DFT results

Compound, System, Functional, Remark, Defect transition level (+1/0) above EV of In0.5Ga0.5As [eV]
an In vacancy near the interface of Al2O3 on As-terminated In0.5Ga0.5As(001), "5.4 Å into the In0.5Ga0.5As from interface 2, the lower As-terminated (001) face of In0.5Ga0.5As against Al2O3, at a site bonded to 4 As", TASK, one site in one model; a metastable level in HSE06; the defect moves or rebonds away from this site; the same calculation in HSE06 missed its lab check, 0.24